[DFT (PBEsol)] CdHgAs4 in F222: electronic density of states near the Fermi level (within about 0.4 eV) = 0.129 states/eV per atom
[PBEsol+DMFT] cubic MnVFeSi in F-43m, No. 216, 1 + 1 superlattice (remark: not the ground state): largest lasting magnetic moment of any d shell in the paramagnetic regime = 1.964 μB, largest unscreened (instantaneous) d-shell local moment = 2.347 μB
[HISS] WPt2Co in Ama2: electronic density of states near the Fermi level (within about 0.4 eV) = 0.413 states/eV per atom, spin polarization near the Fermi level = 9.07 %, largest single-site spin moment (m_max) = 2.280 μB
[DFT (PBEsol)] trigonal K6OSeS in P-3m1, No. 164, 2 + 2 superlattice: average volume per atom = 27 A^3/atom
[r2SCAN meta-GGA] orthorhombic SrPd2Al in Pmmn, No. 59: electronic density of states near the Fermi level (within about 0.4 eV) = 0.349 states/eV per atom
[HISS] orthorhombic LaCuHg2 in Cmcm, No. 63: electronic density of states near the Fermi level (within about 0.4 eV) = 0.519 states/eV per atom
[rVV10] PbSnSe2, freestanding sheet, two layers, parallel, Pb over Sn (remark: doubtful): work function Φ = 5.6 eV
[DFT (PBEsol)] orthorhombic HfZrCuAgSn4 in Pmm2, No. 25, 1 + 1 superlattice: formation enthalpy = -0.3 eV per atom